DFT results

Calculations on intermetallic Li2PtAl in F-43m, #216 with DFT (r2SCAN) yield a net magnetization of 0.00 μB per atom.
Calculations on Heusler Ni2NbSn with r²SCAN+rVV10 yield a net magnetization of 0.00 μB per atom.